r2SCAN-D4/SMD//B3LYP-D4 with 12 explicit outer waters gives the aqueous equilibrium [Zr(OH)4(H2O)2] + H3P2O7⁻ + H⁺ ⇌ [Zr(P2O7)(H2O)6] (ligand, in any protonation state: pyrophosphate) (remark: not checked against measurements, and ωB97M-V/SMD's mean absolute error on binding constants is 2.5 log units; a species often fell apart among outer waters) a log10 of the equilibrium constant at 25 °C of 11.6.
PBE0-D3(BJ)/SMD//B3LYP-D4 with 12 explicit outer waters gives the aqueous equilibrium [Ru(OH)4(H2O)2] + C5H8O2 ⇌ [Ru(C5H7O2)(OH)3(H2O)] + 2 H2O (ligand, in any protonation state: acetylacetonate) (remark: not checked against measurements, and ωB97M-V/SMD's mean absolute error on binding constants is 2.5 log units) a log10 of the equilibrium constant at 25 °C of 7.8.
PBE0-D3(BJ)/SMD//B3LYP-D4 with 12 explicit outer waters gives the aqueous-phase complexation reaction Sb(H2PO4)(OH)2(H2O)2 + H3PO4 ⇌ Sb(H2PO4)2(OH)(H2O) + 2 H2O (ligand, in any protonation state: phosphate) (remark: not checked against measurements, and ωB97M-V/SMD's mean absolute error on binding constants is 2.5 log units) a log10 of the equilibrium constant at 25 °C of 2.1.
ωB97M-V/C-PCM//B3LYP-D4 with no outer waters predicts that the aqueous equilibrium [WO3(OH)]⁻ + C6H5NO2 ⇌ [WO2(C6H4NO2)(OH)2]⁻ (ligand, in any protonation state: picolinate) (remark: not checked against measurements, and ωB97M-V/SMD's mean absolute error on binding constants is 9.3 log units) has a log10 of the equilibrium constant at 25 °C of 9.2.
r2SCAN-D4/SMD//B3LYP-D4 with 12 explicit outer waters gives the aqueous-phase complexation reaction WO(OH)3(H2O)2 + C6H8O7 ⇌ WO(C6H6O7)(OH)(H2O) + 3 H2O (ligand, in any protonation state: citrate) (remark: not checked against measurements, and ωB97M-V/SMD's mean absolute error on binding constants is 2.5 log units) a log10 of the equilibrium constant at 25 °C of 3.4.
PBE0-D3(BJ)/SMD//B3LYP-D4 with 12 explicit outer waters predicts that the ligand exchange [Ge(C2O4)2(OH)2]²⁻ + C2H2O4 → [Ge(C2O4)3]²⁻ + 2 H2O in water (ligand, in any protonation state: oxalate) (remark: not checked against measurements, and ωB97M-V/SMD's mean absolute error on binding constants is 2.5 log units) has a log10 of the equilibrium constant at 25 °C of 1.6.
ωB97M-V/SMD//B3LYP-D4 with 12 explicit outer waters gives the reaction between neutral C3H4O4 and the [VO2(C3H4O4)(H2O)3]⁺ cation in water that yields [VO(C3H3O4)(C3H4O4)(OH)]⁺ and releases 3 H2O (ligand, in any protonation state: malonate) (remark: not checked against measurements, and ωB97M-V/SMD's mean absolute error on binding constants is 2.5 log units; a species often fell apart among outer waters) a log10 of the equilibrium constant at 25 °C of 0.9 and a standard Gibbs energy of reaction at 25 °C of -5.0 kJ/mol.
r2SCAN-D4/SMD//B3LYP-D4 with 12 explicit outer waters predicts that the aqueous equilibrium [TaO(OH)4(H2O)]⁻ + C6H5NO2 ⇌ [TaO(C6H4NO2)(OH)3]⁻ + 2 H2O (ligand, in any protonation state: picolinate) (remark: not checked against measurements, and ωB97M-V/SMD's mean absolute error on binding constants is 2.5 log units) has a log10 of the equilibrium constant at 25 °C of 4.9.
PBE0-D3(BJ)/SMD//B3LYP-D4 with 12 explicit outer waters predicts that the aqueous equilibrium [MoO3(OH)]⁻ + C6H6O3 ⇌ [MoO3(C6H5O3)(H2O)]⁻ (ligand, in any protonation state: maltolate) (remark: not checked against measurements, and ωB97M-V/SMD's mean absolute error on binding constants is 2.5 log units) has a log10 of the equilibrium constant at 25 °C of 0.6.
ωB97M-V/SMD//B3LYP-D4 with no outer waters gives the aqueous speciation reaction [MoO(OH)3(H2O)] + C4H6O6 = [MoO(C4H4O6)(OH)(H2O)2] + H2O (ligand, in any protonation state: L-tartrate) (remark: not checked against measurements, and ωB97M-V/SMD's mean absolute error on binding constants is 9.3 log units) a log10 of the equilibrium constant at 25 °C of 4.0 and a standard Gibbs energy of reaction at 25 °C of -23.0 kJ/mol.
LC-ωPBE-D3(BJ)/SMD//B3LYP-D4 with no outer waters predicts that the aqueous-phase reaction [Zr(OH)2(H2O)6]²⁺ + C2H6O2 → [Zr(C2H5O2)(OH)(H2O)5]²⁺ + 2 H2O (ligand, in any protonation state: ethylene glycol) (remark: not checked against measurements, and ωB97M-V/SMD's mean absolute error on binding constants is 9.3 log units) has a log10 of the equilibrium constant at 25 °C of 2.3.
DLPNO-CCSD(T)/CBS//B3LYP-D4 plus ωB97M-V/SMD solvation with no outer waters gives aqueous [SiO(OH)3]⁻ + C9H7NO ⇌ [Si(C9H6NO)(OH)4]⁻ (ligand, in any protonation state: 8-hydroxyquinolinate) (remark: not checked against measurements, and ωB97M-V/SMD's mean absolute error on binding constants is 9.3 log units) a log10 of the equilibrium constant at 25 °C of -4.2.
PBE0-D3(BJ)/SMD//B3LYP-D4 with 12 explicit outer waters gives CrO2(OH)2 + C3H4O4 = CrO2(C3H3O4)(OH)(H2O) (aqueous) (ligand, in any protonation state: malonate) (remark: not checked against measurements, and ωB97M-V/SMD's mean absolute error on binding constants is 2.5 log units; a species often fell apart among outer waters; a species may have a lower form) a log10 of the equilibrium constant at 25 °C of -9.3.